Task: estimate the r2SCAN+rVV10 result for NaLiNbBr₆ (space group P-31c, trigonal).
Answer: mean Bader charge (Na) 0.88 e, mean Bader charge (Li) 0.91 e, mean Bader charge (Nb) 1.99 e and mean Bader charge (Br) -0.63 e

Task: estimate the r2SCAN result for PbBeSiO₄ (space group Cm, monoclinic).
Answer: mean Bader charge (Pb) 1.46 e, mean Bader charge (Be) 1.77 e, mean Bader charge (Si) 3.32 e and mean Bader charge (O) -1.64 e

Q: What does r2SCAN give for Ca₂PtAg (space group Fm-3m, cubic)?
A: The mean Bader charge (Ca) is 1.36 e, the mean Bader charge (Pt) is -1.81 e and the mean Bader charge (Ag) is -0.91 e.

Task: estimate the r2SCAN result for Mg₂Cu₃Ge₂ (space group C2/m, monoclinic).
Answer: mean Bader charge (Mg) 1.61 e, mean Bader charge (Cu) -0.43 e and mean Bader charge (Ge) -0.97 e

Q: What does r2SCAN give for Ba₃ZnGa₄ (space group Pmmn, orthorhombic)?
A: The mean Bader charge (Ba) is 1.17 e, the mean Bader charge (Zn) is -0.39 e and the mean Bader charge (Ga) is -0.78 e.

Q: What does r2SCAN give for Ca2La2Mg3 (space group Cmmm)?
A: The mean Bader charge (Ca) is 0.82 e, the mean Bader charge (La) is 0.63 e and the mean Bader charge (Mg) is -0.97 e.

Q: What does r2SCAN give for Na3Ag(NO3)4 (space group R32)?
A: The mean Bader charge (Na) is 0.90 e, the mean Bader charge (Ag) is 0.79 e, the mean Bader charge (N) is 0.91 e and the mean Bader charge (O) is -0.59 e.

Task: estimate the r2SCAN+rVV10 result for Ti₃Se₂S₄ (space group P3m1, trigonal).
Answer: mean Bader charge (Ti) 1.80 e, mean Bader charge (Se) -0.80 e and mean Bader charge (S) -0.95 e

Task: estimate the r2SCAN+rVV10 result for scandium monochloride (ScCl) (space group R-3m, rhombohedral).
Answer: mean Bader charge (Sc) 0.78 e and mean Bader charge (Cl) -0.78 e

Q: What does r2SCAN give for Ag₃Zr₃S₈ (space group R-3m, rhombohedral)?
A: The mean Bader charge (Ag) is 0.54 e, the mean Bader charge (Zr) is 2.20 e and the mean Bader charge (S) is -1.03 e.

Q: What does r2SCAN give for Fe₂B₇ (space group Pbam, orthorhombic)?
A: The mean Bader charge (Fe) is 0.54 e and the mean Bader charge (B) is -0.15 e.

Task: estimate the r2SCAN result for BaCoCm₂S₅ (space group I4/mcm, tetragonal).
Answer: mean Bader charge (Ba) 1.53 e, mean Bader charge (Co) 0.88 e, mean Bader charge (Cm) 1.84 e and mean Bader charge (S) -1.22 e